Task: estimate the AK13 result for Cd7S4Se3 (R3m).
Answer: me* 0.24 mₑ

Q: What does LDA give for In2GaAlSe4 (C2) (remark: doubtful)?
A: The me* is 0.29 mₑ.